- amorphous SiO2 with 4.1 OH per nm², band of the bend of OH bonded to Si (mixed with the antisymmetric Si-O stretch of OH bonded to Si; the 2nd highest in wavenumber of 3 such; one mode per cell) at the reacting site after the step (O)2Hf(NEtMe)2* + H2O → (O)2Hf(NEtMe)(OH)* + HNEtMe (earlier: Hf(NEtMe)4 binds at O-H and loses NEtMe as HNEtMe, then the grafted group loses NEtMe as HNEtMe to another O-H), 1.5 nm² cell: rev-vdW-DF2 (remark: such values missed their lab check in r2SCAN+rVV10; one small patch, and a learned potential made the glass; the product may have lower forms) harmonic vibrational frequency 924 1/cm